Calculated properties

Compound; Symmetry; System; Method; Remark; Result
polar orthorhombic HfO2; -; diffusion of the Mg_Hf-V_Hf complex, q=-6; RPA+ on r2SCAN's orbitals; "The guest and the vacancy have formal charges of one sign, so they may repel, and be kept together only by the definition; this method missed its lab check"; diffusion barrier along [0 0 1] 2.41 eV
zinc blende BAs; -; diffusion of the Si_B-V_B complex, q=-2; HSE06; this method missed its lab check; 3D migration barrier 3.80 eV
rutile SnO2; -; diffusion of the Sc_Sn-V_Sn complex, q=-5; CCSD(T) embedded in RPA+; "r2SCAN's barrier changed by -0.33 eV from the smaller supercell to the larger, so it may not be converged in the cell's size; The guest and the vacancy have formal charges of one sign, so they may repel, and be kept together only by the definition; r2SCAN's value in the smaller cell, where this and the later corrections are taken, differs from the larger cell's by 0.34 eV; this method missed its lab check"; 3D migration barrier 2.66 eV
rock salt TiN; -; diffusion of the Re_Ti-V_Ti complex; r²SCAN; -; "3D migration barrier 4.09 eV; highest solute-jump saddle-point energy Esp 4.09 eV"
zinc blende ZnSe; -; interstitial aluminum (Al_i) diffusion, q=+1; HSE06; this method missed its lab check; 3D migration barrier 0.85 eV
diamond-cubic Si; -; interstitial iron (Fe_i) diffusion, q=0, unpaired electrons: 2; HSE06; -; 3D migration barrier 0.72 eV
4H-SiC; -; interstitial gold (Au_i) diffusion, q=+1; r²SCAN; this method missed its lab check; hopping barrier within the (0 0 1) plane 0.90 eV
TiO2; -; F migration by the vacancy mechanism, rutile, on O's site, paired with a vacancy of O, charge +3; r²SCAN; "The guest and the vacancy have formal charges of one sign, so they may repel, and be kept together only by the definition; this method missed its lab check"; 3D migration barrier 1.29 eV
monoclinic ZrO2; -; interstitial zinc (Zn_i) diffusion, q=0; HSE06; this method missed its lab check; diffusion barrier (at least along [0 1 0]) 2.72 eV
GaP; F-43m; Pt migration by the interstitial mechanism, zinc-blende, charge 0; HSE06; -; 3D migration barrier 0.76 eV
chalcopyrite CdGeP2; I-42d; interstitial cadmium (Cd_i) diffusion, ion charge: 2, path: the easiest; HSE06 on a learned potential's paths; -; migration energy 0.25 eV
WSe2; -; Ni migration by the interstitial mechanism, bulk 2H, charge 0; RPA+ on HSE06's orbitals; this method missed its lab check; hopping barrier within the (0 0 1) plane 1.13 eV
BaSi2O5; Pnma; V_Ba migration, ion charge: 2, path: the easiest; r2SCAN on a learned potential's paths; -; migration energy 1.61 eV
La2O3; -; N migration by the interstitial mechanism, hexagonal, charge +3; HSE06; this method missed its lab check; hopping barrier within the (0 0 1) plane 0.42 eV
α-quartz SiO2; -; interstitial iron (Fe_i) diffusion, q=+1, unpaired electrons: 3; RPA+ on HSE06's orbitals; this method missed its lab check; diffusion barrier along [0 0 1] 0.16 eV
ordered crystalline ZnGaInO4; -; interstitial hafnium (Hf_i) diffusion, q=+4; HSE06; In r2SCAN a form with the displaced host atom further from the guest, or the host further rearranged, lies up to 0.9 eV below the lowest compact form; migration energy barrier along the [0 1 0] direction 1.46 eV
corundum Al2O3; -; diffusion of the Zn_Al-V_Al complex, q=-4; r²SCAN; "The guest and the vacancy have formal charges of one sign, so they may repel, and be kept together only by the definition; this method missed its lab check"; diffusion barrier along [1 2 -1] 2.43 eV
GeO2; P42/mnm; B migration by the interstitial mechanism, rutile, charge +3; HSE06; -; migration energy barrier along the [0 0 1] direction 1.03 eV
Ge; -; Hf migration by the interstitial mechanism, diamond-cubic, charge +2, unpaired electrons: 2; RPA+ on r2SCAN's orbitals; r2SCAN's gap at that k-point is only 0.32 eV in one structure, and the RPA is unsure at small gaps; 3D migration barrier 1.63 eV
β-Ga2O3; -; interstitial nickel (Ni_i) diffusion, q=+2, unpaired electrons: 2; RPA+ on HSE06's orbitals; this method missed its lab check; diffusion barrier along [0 1 0] 0.55 eV
tetragonal SnO; -; interstitial silver (Ag_i) diffusion, q=+1; HSE06; -; barrier to migration along the (0 0 1) plane 0.43 eV
inverse Heusler CoFe2Ge; -; V_Fe migration, path: the easiest; r2SCAN on a learned potential's paths; -; migration energy 1.02 eV
wurtzite BeO; -; diffusion of the Cu_Be-V_Be complex, q=-2, unpaired electrons: 1; r²SCAN; -; "barrier to migration along the (0 0 1) plane 2.01 eV; highest solute-jump saddle-point energy Esp 0.67 eV; upper bound to the energy barrier for migration in three dimensions 2.09 eV"
bulk 2H-WS2; -; interstitial molybdenum (Mo_i) diffusion, q=0; r²SCAN; "r2SCAN's barrier changed by -0.24 eV from the smaller supercell to the larger, so it may not be converged in the cell's size; In r2SCAN, at the lowest form or the saddle, the supercell's whole layers have slid past each other by 0.3 Å, which one atom in a real crystal can't cause, so the real barrier may differ"; barrier to migration along the (0 0 1) plane 0.51 eV